Calculated properties

## Ga4PAs2Sb in P-4m2, S substituting for As, 1 in 8
WC results
remark: doubtful: it includes the strain energy of another functional's geometry
substitution energy: 0.08 eV

## Si8CGe7 in Pmm2, Bi_Si defect (site 4 of 6), substituted fraction x = 1/16
MS-PBEl results
remark: doubtful: it includes the strain energy of another functional's geometry
substitution energy: 1.66 eV

## Cu2HgSiS4 in Pmn21, Mn substituting for Hg, 1 in 4
r²SCAN results
substitution energy: -1.77 eV

## KTlTe2 in I4/mcm, I_Te defect, substituted fraction x = 1/16
PET-OMat-S (machine-learned potential) results
substitution energy: -0.92 eV

## Cr5MnRh6 in Cmmm, V substituting for Cr (site 3 of 3), 1 in 15
MACE-MPA-0 (machine-learned potential) results
remark: not the ground state
substitution energy: -0.68 eV

## HfCoSi in Pnma, Cd_Hf defect, substituted fraction x = 1/8
r²SCAN-L results
remark: doubtful: it includes the strain energy of another functional's geometry
substitution energy: 2.78 eV

## 15R-silicon carbide in R3m, Sn_Si defect (site 3 of 5), substituted fraction x = 1/20
TM results
remark: doubtful: it includes the strain energy of another functional's geometry
substitution energy: 3.02 eV

## Mg5Pt6Al in Immm, Fe_Pt defect (13-fold site), substituted fraction x = 1/12
r²SCAN results
substitution energy: 2.29 eV

## actinium oxide in P-3m1, N_O defect (6-fold site), substituted fraction x = 1/27
r²SCAN results
substitution energy: 5.27 eV

## yttrium oxyorthogermanate in C2/c, Co_Ge defect, substituted fraction x = 1/4
r²SCAN results
substitution energy: 3.24 eV

## Ta2NbWSe8 in Pmm2, Bi_Se defect (next to 1 Ta and 2 W), substituted fraction x = 1/16
r²SCAN results
remark: doubtful: it includes the strain energy of another functional's geometry
substitution energy: 2.23 eV

## Al4Zr2C5 in R-3m, B substituting for C (next to 5 Al), 1 in 15
r²SCAN results
substitution energy: 2.49 eV

## CsCl-type VRu, Re_V defect, substituted fraction x = 1/16
TM results
remark: doubtful: it includes the strain energy of another functional's geometry
substitution energy: 1.06 eV

## SnSi5Ge6 in P2, Sb_Ge defect (next to 3 Si and 1 Sn), substituted fraction x = 1/12
LDA+SOC results
remark: doubtful: it includes the strain energy of another functional's geometry
substitution energy: 0.86 eV

## Ti2Ge in P31m, Zn_Ge defect (site 1 of 2), substituted fraction x = 1/9
GGA-PBEsol results
substitution energy: 2.07 eV

## MgAg2InF7 in Imma, Cd_In defect, substituted fraction x = 1/4
GGA-PBEsol results
substitution energy: 2.18 eV

## NaMoO2 in P-1, vanadium replacing molybdenum (site 2 of 2), substituted fraction x = 1/8
optPBE-vdW results
remark: doubtful: it includes the strain energy of another functional's geometry
substitution energy: -0.92 eV

## Ag4SiO4 in P42/n, Cr substituting for Si, 1 in 4
r²SCAN results
remark: doubtful
substitution energy: 2.95 eV

## red lead (Pb3O4), Lu_Pb defect (3-fold site), substituted fraction x = 1/12
r²SCAN results
substitution energy: -3.82 eV

## rhombohedral lanthanum aluminate, Ta_La defect, substituted fraction x = 1/8
LDA results
remark: doubtful: it includes the strain energy of another functional's geometry
substitution energy: 7.67 eV

## NaAg2AlF6 in R-3, Pb_Na defect, substituted fraction x = 1/4
LDA results
remark: doubtful: it includes the strain energy of another functional's geometry
substitution energy: 3.11 eV

## LaYPd6 in P4/mmm, Zr_Y defect, substituted fraction x = 1/4
r²SCAN results
remark: doubtful
substitution energy: 0.07 eV

## LuSBr in Pmmn, As_S defect, substituted fraction x = 1/8
BEEF-vdW results
remark: doubtful: it includes the strain energy of another functional's geometry
substitution energy: 3.43 eV

## half-Heusler ZrRuSb, Ge_Sb defect, substituted fraction x = 1/8
r²SCAN+SOC results
substitution energy: 1.02 eV

## ordered BiSbS0.5Te2.5 in Cm, I_Te defect (site 5 of 5), substituted fraction x = 1/15
rev-vdW-DF2 results
remark: doubtful
substitution energy: -0.11 eV

## Sc2C in P-3m1, Au substituting for Sc, 1 in 18
PET-OMat-S (machine-learned potential) results
substitution energy: 1.01 eV

## ScHfN2 in P4/mmm, Bi_Hf defect, substituted fraction x = 1/8
rMS-RPBEl results
remark: doubtful: it includes the strain energy of another functional's geometry
substitution energy: 7.30 eV

## delafossite silver aluminate in R-3m, Cd_Ag defect, substituted fraction x = 1/7
r²SCAN+SOC results
remark: doubtful: it includes the strain energy of another functional's geometry
substitution energy: 0.34 eV

## CaB2GeO6 in R-3, Cr_Ge defect, substituted fraction x = 1/4
r²SCAN+rVV10 results
substitution energy: -0.35 eV

## Ag4In5 in C2/m, Pb_In defect (10-fold site), substituted fraction x = 1/15
PET-OMAD-S (machine-learned potential) results
substitution energy: 0.08 eV

## Ba2Pd4SbBi3 in C222, Si_Bi defect (4-fold site), substituted fraction x = 1/9
r²SCAN+SOC results
remark: doubtful: it includes the strain energy of another functional's geometry
substitution energy: -0.22 eV

## H4CdCN2OCl2 in P-1, Te_Cl defect (2-fold site), substituted fraction x = 1/8
r²SCAN+D3(BJ) results
substitution energy: 3.20 eV